DFT results

the Ba8Sr7CaBi8In8O48(11-1) surface in P1 was studied in r2SCAN meta-GGA, where its surface energy equals 1.17 J/m2.

the Dion–Jacobson RbSr2Nb3O10(001) surface was studied in r2SCAN meta-GGA, where its surface energy equals 0.23 J/m2.

The (112) facet of GdV2O4 (gadolinium vanadium oxide) in I41/amd was studied in r2SCAN meta-GGA, where its surface energy equals 1.56 J/m2.

Within r²SCAN+rVV10, the SrBeSbH(01-12) surface in P3m1 is found to have a surface energy of 0.95 J/m2.

The (401) facet of AgZn3InS5 (silver zinc indium sulfide) in C2221 was studied in r²SCAN+rVV10 (remark: perhaps lowered by a distortion), where its surface energy equals 0.65 J/m2.

Within r²SCAN+rVV10, the face-centered cubic thorium(100) surface is found to have a surface energy of 1.40 J/m2.

The (101) facet of TaNiGe (tantalum nickel germanide) in Pnma (no spin) was studied in r2SCAN meta-GGA, where its surface energy equals 2.31 J/m2.

The (33-1) surface of Cd3TeS2 in Cc was studied in r²SCAN+rVV10, where its surface energy equals 0.49 J/m2.